Computed values

## TlGaTe2 (space group I4/mcm, no. 140)
r²SCAN+rVV10 results
single-axis rms displacement u_rms (Tl, 298 K): 0.203 Å
single-axis rms displacement u_rms (Ga, 298 K): 0.129 Å
single-axis rms displacement u_rms (Te, 298 K): 0.125 Å

## Mg4AgZn (space group I422, no. 97)
DFT-r2SCAN results
single-axis rms displacement u_rms (Mg, 298 K): 0.126 Å
single-axis rms displacement u_rms (Ag, 298 K): 0.109 Å
single-axis rms displacement u_rms (Zn, 298 K): 0.112 Å

## ordered In0.5Al0.5Sb (space group I-42d, no. 122)
r²SCAN+rVV10 results
single-axis rms displacement u_rms (In, 298 K): 0.119 Å
single-axis rms displacement u_rms (Al, 298 K): 0.111 Å
single-axis rms displacement u_rms (Sb, 298 K): 0.107 Å

## BaSn2VF8 (space group P-1, no. 2)
r²SCAN+U results
single-axis rms displacement u_rms (Ba, 298 K): 0.126 Å
single-axis rms displacement u_rms (Sn, 298 K): 0.112 Å
single-axis rms displacement u_rms (V, 298 K): 0.100 Å
single-axis rms displacement u_rms (F, 298 K): 0.140 Å

## Ba2PCl (space group R-3m, no. 166)
r²SCAN+rVV10 results
single-axis rms displacement u_rms (Ba, 298 K): 0.111 Å
single-axis rms displacement u_rms (P, 298 K): 0.113 Å
single-axis rms displacement u_rms (Cl, 298 K): 0.143 Å

## LaPdTl (space group P-62m)
DFT-r2SCAN results
single-axis rms displacement u_rms (La, 298 K): 0.100 Å
single-axis rms displacement u_rms (Pd, 298 K): 0.112 Å
single-axis rms displacement u_rms (Tl, 298 K): 0.104 Å

## SrZnVF6 (space group P312, no. 149)
r²SCAN+U results
single-axis rms displacement u_rms (Sr, 298 K): 0.098 Å
single-axis rms displacement u_rms (Zn, 298 K): 0.100 Å
single-axis rms displacement u_rms (V, 298 K): 0.094 Å
single-axis rms displacement u_rms (F, 298 K): 0.130 Å

## ordered LiTa0.75Nb0.25O3 (space group R3, no. 146)
DFT-r2SCAN results
single-axis rms displacement u_rms (Li, 298 K): 0.120 Å
single-axis rms displacement u_rms (Ta, 298 K): 0.057 Å
single-axis rms displacement u_rms (Nb, 298 K): 0.059 Å
single-axis rms displacement u_rms (O, 298 K): 0.077 Å

## Zr5Ge3 (space group P6_3/mcm, no. 193)
DFT-r2SCAN results
single-axis rms displacement u_rms (Zr, 298 K): 0.066 Å
single-axis rms displacement u_rms (Ge, 298 K): 0.069 Å

## pure-silica chabazite (SiO2) (space group R-3m, no. 166)
DFT-r2SCAN results
single-axis rms displacement u_rms (Si, 298 K): 0.090 Å
single-axis rms displacement u_rms (O, 298 K): 0.142 Å

## IrP3O9 (space group P-1, no. 2)
DFT-r2SCAN results
single-axis rms displacement u_rms (Ir, 298 K): 0.071 Å
single-axis rms displacement u_rms (P, 298 K): 0.079 Å
single-axis rms displacement u_rms (O, 298 K): 0.103 Å

## BaNiSn3 (space group I4mm)
DFT-r2SCAN results
single-axis rms displacement u_rms (Ba, 298 K): 0.098 Å
single-axis rms displacement u_rms (Ni, 298 K): 0.093 Å
single-axis rms displacement u_rms (Sn, 298 K): 0.094 Å

## MgPdF6 (space group R-3)
DFT-r2SCAN results
single-axis rms displacement u_rms (Mg, 298 K): 0.090 Å
single-axis rms displacement u_rms (Pd, 298 K): 0.077 Å
single-axis rms displacement u_rms (F, 298 K): 0.109 Å

## Ag2ZnF8 (space group P2_1/c, no. 14)
DFT-r2SCAN results
single-axis rms displacement u_rms (Ag, 298 K): 0.106 Å
single-axis rms displacement u_rms (Zn, 298 K): 0.109 Å
single-axis rms displacement u_rms (F, 298 K): 0.142 Å

## ZnMnAsO6 (space group P-31c, no. 163)
r²SCAN+U results
single-axis rms displacement u_rms (Zn, 298 K): 0.087 Å
single-axis rms displacement u_rms (Mn, 298 K): 0.065 Å
single-axis rms displacement u_rms (As, 298 K): 0.068 Å
single-axis rms displacement u_rms (O, 298 K): 0.078 Å

## antiperovskite Y3SnC
DFT-r2SCAN results
single-axis rms displacement u_rms (Y, 298 K): 0.082 Å
single-axis rms displacement u_rms (Sn, 298 K): 0.085 Å
single-axis rms displacement u_rms (C, 298 K): 0.073 Å

## BaGd2NiO5 (space group Immm)
r²SCAN+U results
single-axis rms displacement u_rms (Ba, 298 K): 0.098 Å
single-axis rms displacement u_rms (Gd, 298 K): 0.063 Å
single-axis rms displacement u_rms (Ni, 298 K): 0.075 Å
single-axis rms displacement u_rms (O, 298 K): 0.090 Å

## ordered MoSe0.5S1.5 (space group P3m1, no. 156)
r²SCAN+rVV10 results
single-axis rms displacement u_rms (Mo, 298 K): 0.065 Å
single-axis rms displacement u_rms (Se, 298 K): 0.073 Å
single-axis rms displacement u_rms (S, 298 K): 0.075 Å

## NiCr2S4 (space group C2/m, no. 12)
DFT-r2SCAN results
single-axis rms displacement u_rms (Ni, 298 K): 0.087 Å
single-axis rms displacement u_rms (Cr, 298 K): 0.073 Å
single-axis rms displacement u_rms (S, 298 K): 0.076 Å

## Gd3Sb5O12 (space group I-43m, no. 217)
DFT-r2SCAN results
single-axis rms displacement u_rms (Gd, 298 K): 0.080 Å
single-axis rms displacement u_rms (Sb, 298 K): 0.078 Å
single-axis rms displacement u_rms (O, 298 K): 0.095 Å

## PbF4 (space group I4/mmm)
r²SCAN+rVV10 results
single-axis rms displacement u_rms (Pb, 298 K): 0.095 Å
single-axis rms displacement u_rms (F, 298 K): 0.148 Å

## HfCuGe (space group I4/mmm, no. 139)
DFT-r2SCAN results
single-axis rms displacement u_rms (Hf, 298 K): 0.062 Å
single-axis rms displacement u_rms (Cu, 298 K): 0.084 Å
single-axis rms displacement u_rms (Ge, 298 K): 0.065 Å

## MgMnSiO5 (space group P-1, no. 2)
r²SCAN+U results
single-axis rms displacement u_rms (Mg, 298 K): 0.112 Å
single-axis rms displacement u_rms (Mn, 298 K): 0.054 Å
single-axis rms displacement u_rms (Si, 298 K): 0.058 Å
single-axis rms displacement u_rms (O, 298 K): 0.073 Å

## YO(NO3) (space group Pcca, no. 54)
r²SCAN+rVV10 results
single-axis rms displacement u_rms (Y, 298 K): 0.071 Å
single-axis rms displacement u_rms (N, 298 K): 0.088 Å
single-axis rms displacement u_rms (O, 298 K): 0.107 Å